formula  symmetry  system  theory  result
NbMoS₂Se₂  Imm2, no. 44  sulfur-site iodine (next to 3 Nb), I doping level: 25%  DFT (LDA)  density of states within about 0.4 eV of the Fermi level 0.297 states/eV per atom
ScAl₂Si  I4̄m2, no. 119  neutral aluminum vacancy defect (site 2 of 2), cell size N_atoms = 36  HSEsol  density of states within about 0.4 eV of the Fermi level 0.344 states/eV per atom
Sr6RhPt  P-31c  Al substituting for Pt, 1 in 4  HLE17  density of states within about 0.4 eV of the Fermi level 0.716 states/eV per atom
C15 Laves phase TaV₂  -  tantalum-site bismuth, Bi doping level: 25%  LAK  density of states within about 0.4 eV of the Fermi level 1.000 states/eV per atom
MgScRhIn₃  Pmma, no. 51  scandium-site lanthanum, 1-in-4 replacement  DFT-HSE06  density of states within about 0.4 eV of the Fermi level 0.295 states/eV per atom
Ca2Pt7GaP3  F222  -  DFT-HSE06  density of states within about 0.4 eV of the Fermi level 0.251 states/eV per atom
Ni₆InSn  P4/mmm, no. 123  neutral indium vacancy defect, cell size N_atoms = 32  DFT-r2SCAN  density of states within about 0.4 eV of the Fermi level 0.761 states/eV per atom; spin polarisation near the Fermi level -48.14 %; largest spin moment on one atom 0.495 μB
CoAl₅  I4/mcm, no. 140  cobalt-site iron, 1-in-4 replacement  DFT-HSE06  density of states within about 0.4 eV of the Fermi level 0.275 states/eV per atom
Rh₂CuAl  Fm3̄m, no. 225  copper-site manganese, 1-in-8 replacement  DFT-PBEsol  density of states within about 0.4 eV of the Fermi level 0.846 states/eV per atom; spin polarisation near the Fermi level 6.51 %; net spin moment of the cell 3.89 μB; largest spin moment on one atom 3.123 μB
Ti₂NbAl₅  I4/mmm, no. 139  aluminum-site indium (next to 8 Al and 4 Nb), 1-in-25 replacement  DFT-PBEsol  density of states within about 0.4 eV of the Fermi level 0.607 states/eV per atom
Y₂FePt₃Si₄  C222, no. 21  -  DFT-PBEsol  density of states within about 0.4 eV of the Fermi level 0.451 states/eV per atom
Sr2Zn3InAl4  C222  Ga substituting for Zn (4-fold site), 1 in 9  DFT-PBEsol  density of states within about 0.4 eV of the Fermi level 0.320 states/eV per atom